| compound | space group | case | functional | remark | substitution energy E_sub [eV] |
|---|---|---|---|---|---|
| ordered Sn0.2Si0.3Ge0.5 | No. 8 | P-for-Ge substitution (site 2 of 5), 1 out of 15 | PBEsol | doubtful | 0.5 |
| rock-salt GeC | Fm-3m | B substituting for C, 1 in 16 | r2SCAN | - | -0.1 |
| MgSnTe4Ti | - | Bi-for-Sn substitution in a sheet, 1 out of 4 | r2SCAN | doubtful: it includes the strain energy of another functional's geometry | 0.4 |
| half-Heusler TiPtSn | F-43m | Ta substituting for Ti, 1 in 8 | PBEsol | - | 1.6 |
| WMoS3Te | P3m1 | N substituting for S (site 2 of 3), under +3% of biaxial strain in the (0001) plane (on the ordered crystal's own axes), 1 in 12 | PBE+D3(BJ) | doubtful | 1.9 |
| WMoTe4 | P-6m2 | Ta substituting for W, under -1.6% of biaxial strain in the (0001) plane, 1 in 4 | rev-vdW-DF2 | - | -0.6 |
| Ge2SnTe3 | No. 8 | In-for-Sn substitution, 1 out of 4 | PBE | - | 0.1 |
| potassium tetrafluoroaurate (KAuF4) | No. 140 | Cl-for-F substitution, 1 out of 16 | PBE | - | 1.4 |
| ε-ditungsten carbide | - | S-for-C substitution (site 2 of 2), 1 out of 9 | PET-MAD-S 1.6 (machine-learned potential) | - | 2.5 |
| face-centered cubic aluminum | - | substitutional Si, 1 out of 27 | revTPSS | doubtful: it includes the strain energy of another functional's geometry | 0.3 |
| thorium hexaboride (ThB6) | No. 221 | La-for-Th substitution, 1 out of 4 | PET-OMat-S (machine-learned potential) | - | -0.5 |
| cubic boron arsenide | - | Sn-for-As substitution, 1 out of 27 | PBEsol | - | 2.2 |